First-principles data

## α-cristobalite SiO2(101) with 4.9 single silanols per nm², reaction O-V(NMe2)3* + H2O → O-V(NMe2)2(OH)* + HNMe2 (co-reactant's ligand exchange; following O-H* + V(NMe2)4 → O-V(NMe2)3* + HNMe2; the grafted V is bonded to one O of the surface), 1.63 nm² cell
rev-vdW-DF2//r²SCAN+rVV10 results
remark: r2SCAN+rVV10 missed its lab check on barriers; the reference surface isn't in its lowest form; the reference surface relaxed to a lower form
forward reaction barrier from the adsorbed state: 0.33 eV
saddle-point energy relative to the separated reactants: -0.19 eV
E_a,rev (from adsorbed products): 0.56 eV
maximum uphill energy along the full pathway through desorption, from any state to any later one: 0.63 eV